DFT results

At the DFT-r2SCAN level, TaPt2 (space group Immm) shows a shear modulus μ of 112 GPa and a Young's modulus E of 297 GPa.